{"compound": "β-Si3N4", "space_group": "P63/m", "system": "Se on N's site, 2c (on the threefold axis) N site, charge +1, no free-carrier scattering, 1e20 defects/cm³", "method": "HSE06 (partly with r²SCAN force constants) + T-matrix and Boltzmann transport", "remark": "the same calculation in r2SCAN missed its lab check on dopants that give free carriers; this method makes the pure crystal's conductivity far too high", "mean phonon-defect scattering rate at 2 THz (mass perturbation only) [ns⁻¹]": 0.84, "mean phonon-defect scattering rate at 3 THz (mass perturbation only) [ns⁻¹]": 7.3, "mean phonon-defect scattering rate at 4 THz (mass perturbation only) [ns⁻¹]": 29, "mean phonon-defect scattering rate at 6 THz (mass perturbation only) [ns⁻¹]": 130, "mean phonon-defect scattering rate at 8 THz (mass perturbation only) [ns⁻¹]": 73, "mean phonon-defect scattering rate at 12 THz (mass perturbation only) [ns⁻¹]": 48}
{"compound": "GaN", "system": "Ga-site Hg (Hg_Ga), defect charge -1, concentration 1e20 cm⁻³, carrier-phonon scattering not included", "method": "PBEsol (partly with r²SCAN force constants) + T-matrix and Boltzmann transport", "remark": "the same calculation in r2SCAN missed its lab check on dopants that give free carriers; from a small supercell, whose images affect the defect strongly", "mean phonon-defect scattering rate at 1 THz (mass perturbation only) [ns⁻¹]": 0.20, "mean phonon-defect scattering rate at 1.5 THz (mass perturbation only) [ns⁻¹]": 1.3, "mean phonon-defect scattering rate at 2 THz (mass perturbation only) [ns⁻¹]": 6.4, "mean phonon-defect scattering rate at 3 THz (mass perturbation only) [ns⁻¹]": 140, "mean phonon-defect scattering rate at 4 THz (mass perturbation only) [ns⁻¹]": 58, "mean phonon-defect scattering rate at 6 THz (mass perturbation only) [ns⁻¹]": 32}
{"compound": "zinc-blende GaP", "space_group": "F-43m", "system": "C on P's site, charge -1, no free-carrier scattering, 1e20 defects/cm³", "method": "HSE06 (partly with r²SCAN force constants) + T-matrix and Boltzmann transport", "remark": "the same calculation in r2SCAN missed its lab check on dopants that give free carriers", "mean phonon-defect scattering rate at 0.5 THz (mass perturbation only) [ns⁻¹]": 0.00064, "mean phonon-defect scattering rate at 1 THz (mass perturbation only) [ns⁻¹]": 0.011, "mean phonon-defect scattering rate at 1.5 THz (mass perturbation only) [ns⁻¹]": 0.060, "mean phonon-defect scattering rate at 2 THz (mass perturbation only) [ns⁻¹]": 0.22, "mean phonon-defect scattering rate at 3 THz (mass perturbation only) [ns⁻¹]": 2.1}
{"compound": "wurtzite ZnO", "space_group": "P63mc", "system": "C on Zn's site, charge +2, C relaxed off the site, no free-carrier scattering, 1e20 defects/cm³", "method": "PBEsol (partly with r²SCAN force constants) + T-matrix and Boltzmann transport", "remark": "the same calculation in r2SCAN missed its lab check on dopants that give free carriers; rough, as an atom is too loosely held to be harmonic", "mean phonon-defect scattering rate at 1.5 THz (mass perturbation only) [ns⁻¹]": 0.53, "mean phonon-defect scattering rate at 2 THz (mass perturbation only) [ns⁻¹]": 1.6, "mean phonon-defect scattering rate at 3 THz (mass perturbation only) [ns⁻¹]": 13, "mean phonon-defect scattering rate at 4 THz (mass perturbation only) [ns⁻¹]": 34}
{"compound": "3C-SiC", "system": "Si-site B (B_Si), defect charge -1, concentration 1e20 cm⁻³, carrier-phonon scattering not included", "method": "HSE06 (partly with r²SCAN force constants) + T-matrix and Boltzmann transport", "remark": "the same calculation in r2SCAN missed its lab check on dopants that give free carriers", "mean phonon-defect scattering rate at 2 THz (mass perturbation only) [ns⁻¹]": 0.024, "mean phonon-defect scattering rate at 3 THz (mass perturbation only) [ns⁻¹]": 0.12, "mean phonon-defect scattering rate at 4 THz (mass perturbation only) [ns⁻¹]": 0.40, "mean phonon-defect scattering rate at 6 THz (mass perturbation only) [ns⁻¹]": 2.1, "mean phonon-defect scattering rate at 8 THz (mass perturbation only) [ns⁻¹]": 8.4, "mean phonon-defect scattering rate at 12 THz (mass perturbation only) [ns⁻¹]": 62}
{"compound": "wurtzite AlN", "space_group": "P63mc", "system": "Be on Al's site, charge -1, no free-carrier scattering, 1e20 defects/cm³", "method": "r²SCAN + T-matrix and Boltzmann transport", "remark": "this method missed its lab check on dopants that give free carriers", "mean phonon-defect scattering rate at 2 THz (mass perturbation only) [ns⁻¹]": 0.048, "mean phonon-defect scattering rate at 3 THz (mass perturbation only) [ns⁻¹]": 0.23, "mean phonon-defect scattering rate at 4 THz (mass perturbation only) [ns⁻¹]": 0.71, "mean phonon-defect scattering rate at 6 THz (mass perturbation only) [ns⁻¹]": 3.5, "mean phonon-defect scattering rate at 8 THz (mass perturbation only) [ns⁻¹]": 19, "mean phonon-defect scattering rate at 12 THz (mass perturbation only) [ns⁻¹]": 72}
{"compound": "GaSb", "system": "Sb-site Ge (Ge_Sb), defect charge -1, concentration 1e20 cm⁻³, carrier-phonon scattering not included", "method": "r²SCAN + T-matrix and Boltzmann transport", "remark": "this method missed its lab check on dopants that give free carriers", "mean phonon-defect scattering rate at 0.5 THz (mass perturbation only) [ns⁻¹]": 0.0091, "mean phonon-defect scattering rate at 1 THz (mass perturbation only) [ns⁻¹]": 0.18, "mean phonon-defect scattering rate at 1.5 THz (mass perturbation only) [ns⁻¹]": 2.1, "mean phonon-defect scattering rate at 2 THz (mass perturbation only) [ns⁻¹]": 8.9, "mean phonon-defect scattering rate at 3 THz (mass perturbation only) [ns⁻¹]": 2.7}
{"compound": "cubic BAs", "system": "B-site Mo (Mo_B), defect conc. 1E20/cm3, q = +1, 2 unpaired e⁻, excl. free-carrier scattering", "method": "PBEsol (partly with r²SCAN force constants) + T-matrix and Boltzmann transport", "remark": "the same calculation in r2SCAN missed its lab check on dopants that give free carriers; leaves out scattering by the defect's spin or reorientation; from a small supercell, whose images affect the defect strongly", "mean phonon-defect scattering rate at 1.5 THz (mass perturbation only) [ns⁻¹]": 0.40, "mean phonon-defect scattering rate at 2 THz (mass perturbation only) [ns⁻¹]": 1.6, "mean phonon-defect scattering rate at 3 THz (mass perturbation only) [ns⁻¹]": 20, "mean phonon-defect scattering rate at 4 THz (mass perturbation only) [ns⁻¹]": 82, "mean phonon-defect scattering rate at 6 THz (mass perturbation only) [ns⁻¹]": 26, "mean phonon-defect scattering rate at 8 THz (mass perturbation only) [ns⁻¹]": 26}
{"compound": "MgO", "system": "Mg-site Ce (Ce_Mg), defect charge +2, concentration 1e20 cm⁻³, carrier-phonon scattering not included", "method": "PBEsol (partly with r²SCAN force constants) + T-matrix and Boltzmann transport", "remark": "the same calculation in r2SCAN missed its lab check on dopants that give free carriers", "mean phonon-defect scattering rate at 2 THz (mass perturbation only) [ns⁻¹]": 4.3, "mean phonon-defect scattering rate at 3 THz (mass perturbation only) [ns⁻¹]": 86, "mean phonon-defect scattering rate at 4 THz (mass perturbation only) [ns⁻¹]": 400, "mean phonon-defect scattering rate at 6 THz (mass perturbation only) [ns⁻¹]": 55, "mean phonon-defect scattering rate at 8 THz (mass perturbation only) [ns⁻¹]": 26, "mean phonon-defect scattering rate at 12 THz (mass perturbation only) [ns⁻¹]": 20}
{"compound": "C", "space_group": "Fd-3m", "system": "Nb on C's site, charge +1, Nb relaxed off the site, no free-carrier scattering, 1e20 defects/cm³", "method": "HSE06 (partly with r²SCAN force constants) + T-matrix and Boltzmann transport", "remark": "the same calculation in r2SCAN missed its lab check on dopants that give free carriers; from a small supercell, whose images affect the defect strongly", "mean phonon-defect scattering rate at 4 THz (mass perturbation only) [ns⁻¹]": 2.8, "mean phonon-defect scattering rate at 6 THz (mass perturbation only) [ns⁻¹]": 31, "mean phonon-defect scattering rate at 8 THz (mass perturbation only) [ns⁻¹]": 450, "mean phonon-defect scattering rate at 12 THz (mass perturbation only) [ns⁻¹]": 160, "mean phonon-defect scattering rate at 16 THz (mass perturbation only) [ns⁻¹]": 68, "mean phonon-defect scattering rate at 24 THz (mass perturbation only) [ns⁻¹]": 75}
{"compound": "zinc-blende GaAs", "space_group": "F-43m", "system": "Ta on Ga's site, neutral, 2 unpaired electrons, 1e20 defects/cm³", "method": "HSE06 (partly with r²SCAN force constants) + T-matrix and Boltzmann transport", "remark": "the same calculation in r2SCAN missed its lab check; leaves out scattering by the defect's spin or reorientation; from a small supercell, whose images affect the defect strongly", "mean phonon-defect scattering rate at 0.5 THz (mass perturbation only) [ns⁻¹]": 0.029, "mean phonon-defect scattering rate at 1 THz (mass perturbation only) [ns⁻¹]": 0.74, "mean phonon-defect scattering rate at 1.5 THz (mass perturbation only) [ns⁻¹]": 12, "mean phonon-defect scattering rate at 2 THz (mass perturbation only) [ns⁻¹]": 65, "mean phonon-defect scattering rate at 3 THz (mass perturbation only) [ns⁻¹]": 23, "mean phonon-defect scattering rate at 4 THz (mass perturbation only) [ns⁻¹]": 6.7}
{"compound": "alpha-Ga2O3", "space_group": "R-3c", "system": "P on Ga's site, neutral, 1e20 defects/cm³", "method": "PBEsol (partly with r²SCAN force constants) + T-matrix and Boltzmann transport", "remark": "the same calculation in r2SCAN missed its lab check", "mean phonon-defect scattering rate at 1.5 THz (mass perturbation only) [ns⁻¹]": 0.082, "mean phonon-defect scattering rate at 2 THz (mass perturbation only) [ns⁻¹]": 0.27, "mean phonon-defect scattering rate at 3 THz (mass perturbation only) [ns⁻¹]": 1.6, "mean phonon-defect scattering rate at 4 THz (mass perturbation only) [ns⁻¹]": 8.4, "mean phonon-defect scattering rate at 6 THz (mass perturbation only) [ns⁻¹]": 29, "mean phonon-defect scattering rate at 8 THz (mass perturbation only) [ns⁻¹]": 36}
{"compound": "alpha-Al₂O₃", "system": "Al-site Sb (Sb_Al), N_defect = 1E+20 cm-3, zero defect charge", "method": "PBEsol (partly with r²SCAN force constants) + T-matrix and Boltzmann transport", "remark": "the same calculation in r2SCAN missed its lab check", "mean phonon-defect scattering rate at 2 THz (mass perturbation only) [ns⁻¹]": 1.4, "mean phonon-defect scattering rate at 3 THz (mass perturbation only) [ns⁻¹]": 13, "mean phonon-defect scattering rate at 4 THz (mass perturbation only) [ns⁻¹]": 140, "mean phonon-defect scattering rate at 6 THz (mass perturbation only) [ns⁻¹]": 120, "mean phonon-defect scattering rate at 8 THz (mass perturbation only) [ns⁻¹]": 72, "mean phonon-defect scattering rate at 12 THz (mass perturbation only) [ns⁻¹]": 39}
{"compound": "tetragonal rutile SnO₂", "system": "Sn-site C (C_Sn), 1×10²⁰ cm⁻³ neutral defects, carbon relaxed off-site into a vacancy–interstitial-like configuration", "method": "HSE06 (partly with r²SCAN force constants) + T-matrix and Boltzmann transport", "remark": "the same calculation in r2SCAN missed its lab check", "mean phonon-defect scattering rate at 1.5 THz (mass perturbation only) [ns⁻¹]": 0.55, "mean phonon-defect scattering rate at 2 THz (mass perturbation only) [ns⁻¹]": 1.7, "mean phonon-defect scattering rate at 3 THz (mass perturbation only) [ns⁻¹]": 8.9, "mean phonon-defect scattering rate at 4 THz (mass perturbation only) [ns⁻¹]": 29, "mean phonon-defect scattering rate at 6 THz (mass perturbation only) [ns⁻¹]": 63, "mean phonon-defect scattering rate at 8 THz (mass perturbation only) [ns⁻¹]": 33}
{"compound": "zinc-blende GeSi", "space_group": "F-43m", "system": "La on Ge's site, ordered model, charge -1, La relaxed off the site, like an interstitial beside a vacancy, no free-carrier scattering, 1e20 defects/cm³", "method": "HSE06 (partly with r²SCAN force constants) + T-matrix and Boltzmann transport", "remark": "the same calculation in r2SCAN missed its lab check on dopants that give free carriers; from a small supercell, whose images affect the defect strongly; the real, disordered material conducts heat much less well; rough, as an atom is too loosely held to be harmonic", "mean phonon-defect scattering rate at 0.5 THz (mass perturbation only) [ns⁻¹]": 0.0081, "mean phonon-defect scattering rate at 1 THz (mass perturbation only) [ns⁻¹]": 0.16, "mean phonon-defect scattering rate at 1.5 THz (mass perturbation only) [ns⁻¹]": 1.2, "mean phonon-defect scattering rate at 2 THz (mass perturbation only) [ns⁻¹]": 8.3, "mean phonon-defect scattering rate at 3 THz (mass perturbation only) [ns⁻¹]": 48, "mean phonon-defect scattering rate at 4 THz (mass perturbation only) [ns⁻¹]": 25}
{"compound": "GaInZnO₄", "space_group": "R3m, #160", "system": "Zn-site P (P_Zn), ordered model, q = +3, n_def = 1×10²⁰ cm⁻³, without phonon-carrier scattering", "method": "r²SCAN + T-matrix and Boltzmann transport", "remark": "this method missed its lab check on dopants that give free carriers; the real, disordered material conducts heat much less well", "mean phonon-defect scattering rate at 0.5 THz (mass perturbation only) [ns⁻¹]": 0.0014, "mean phonon-defect scattering rate at 1 THz (mass perturbation only) [ns⁻¹]": 0.023, "mean phonon-defect scattering rate at 1.5 THz (mass perturbation only) [ns⁻¹]": 0.12, "mean phonon-defect scattering rate at 2 THz (mass perturbation only) [ns⁻¹]": 0.45, "mean phonon-defect scattering rate at 3 THz (mass perturbation only) [ns⁻¹]": 5.5, "mean phonon-defect scattering rate at 4 THz (mass perturbation only) [ns⁻¹]": 16}
{"compound": "AlAs", "system": "Al-site Ti (Ti_Al), defect charge +1, concentration 1e20 cm⁻³, carrier-phonon scattering not included", "method": "r²SCAN + T-matrix and Boltzmann transport", "remark": "this method missed its lab check on dopants that give free carriers", "mean phonon-defect scattering rate at 0.5 THz (mass perturbation only) [ns⁻¹]": 0.0012, "mean phonon-defect scattering rate at 1 THz (mass perturbation only) [ns⁻¹]": 0.023, "mean phonon-defect scattering rate at 1.5 THz (mass perturbation only) [ns⁻¹]": 0.15, "mean phonon-defect scattering rate at 2 THz (mass perturbation only) [ns⁻¹]": 0.80, "mean phonon-defect scattering rate at 3 THz (mass perturbation only) [ns⁻¹]": 6.9, "mean phonon-defect scattering rate at 4 THz (mass perturbation only) [ns⁻¹]": 4.5}
{"compound": "zinc-blende InP", "space_group": "F-43m", "system": "Zr on In's site, charge +1, no free-carrier scattering, 1e20 defects/cm³", "method": "PBEsol (partly with r²SCAN force constants) + T-matrix and Boltzmann transport", "remark": "the same calculation in r2SCAN missed its lab check on dopants that give free carriers", "mean phonon-defect scattering rate at 0.5 THz (mass perturbation only) [ns⁻¹]": 0.0025, "mean phonon-defect scattering rate at 1 THz (mass perturbation only) [ns⁻¹]": 0.059, "mean phonon-defect scattering rate at 1.5 THz (mass perturbation only) [ns⁻¹]": 0.72, "mean phonon-defect scattering rate at 2 THz (mass perturbation only) [ns⁻¹]": 5.2, "mean phonon-defect scattering rate at 3 THz (mass perturbation only) [ns⁻¹]": 1.5}
{"compound": "zinc-blende AlP", "space_group": "F-43m", "system": "Cu on Al's site, charge -2, no free-carrier scattering, 1e20 defects/cm³", "method": "PBEsol (partly with r²SCAN force constants) + T-matrix and Boltzmann transport", "remark": "the same calculation in r2SCAN missed its lab check on dopants that give free carriers", "mean phonon-defect scattering rate at 1 THz (mass perturbation only) [ns⁻¹]": 0.086, "mean phonon-defect scattering rate at 1.5 THz (mass perturbation only) [ns⁻¹]": 0.57, "mean phonon-defect scattering rate at 2 THz (mass perturbation only) [ns⁻¹]": 2.9, "mean phonon-defect scattering rate at 3 THz (mass perturbation only) [ns⁻¹]": 56, "mean phonon-defect scattering rate at 4 THz (mass perturbation only) [ns⁻¹]": 40, "mean phonon-defect scattering rate at 6 THz (mass perturbation only) [ns⁻¹]": 24}
{"compound": "AlSb", "system": "Al-site As (As_Al), N_defect = 1E+20 cm-3, zero defect charge", "method": "r²SCAN + T-matrix and Boltzmann transport", "remark": "this method missed its lab check", "mean phonon-defect scattering rate at 0.5 THz (mass perturbation only) [ns⁻¹]": 0.011, "mean phonon-defect scattering rate at 1 THz (mass perturbation only) [ns⁻¹]": 0.26, "mean phonon-defect scattering rate at 1.5 THz (mass perturbation only) [ns⁻¹]": 3.9, "mean phonon-defect scattering rate at 2 THz (mass perturbation only) [ns⁻¹]": 13, "mean phonon-defect scattering rate at 3 THz (mass perturbation only) [ns⁻¹]": 7.5}